Formula  Symmetry  Theory  me* [m_e]
As7 Bi1 S12  Pm, No. 6  N12  0.39